DFT results

P-MoCu2S4, V_S defect / r2SCAN+rVV10 with HSE06 band edges / (+1/0) CTL above the VBM 0.45 eV / (+1/0) CTL below the CBM 1.37 eV
Tl2GeSe3 (#2), Sb_Ge defect / r2SCAN+rVV10 with HSE06 band edges / (+1/−1) CTL above the VBM 0.57 eV / (+1/−1) CTL below the CBM 1.03 eV
platinum tin selenide PtSnSe (#29), I_Se defect / r2SCAN with HSE06 band edges (remark: further charges may be stable) / (+1/0) CTL above the VBM 0.64 eV / (+1/0) CTL below the CBM 0.00 eV
MgZn2Te3 (Cc), interstitial H / DD-RSH-CAM / (+1/−1) CTL above the VBM 1.36 eV / (+1/−1) CTL below the CBM 1.76 eV